DFT results

1. hexagonal NbB3 (P6/mmm): DFT (r2SCAN) calculated density 5.29 g/cm^3, energy of cohesion 6.71 eV/atom, electronic density of states at the Fermi level N(EF) 0.21 per eV per atom
2. trigonal FeCoLiF6 (P321): r2SCAN+U calculated density 4.08 g/cm^3, energy above the convex hull of competing phases -8 meV per atom